DFT results

When W diffusion along the (10-11)[1-210] symmetric tilt grain boundary in hcp Ru is calculated with PBEsol (remark: the same calculation in r2SCAN missed its lab check), the activation energy including any defect formation (along [1-210]) is 4.24 eV, the activation energy including any defect formation (along [10-1-2]) is 4.90 eV, the activation energy in the easiest direction minus the bulk's is -1.31 eV and the activation energy in the easiest direction minus the bulk's, plus the segregation energy is -1.55 eV.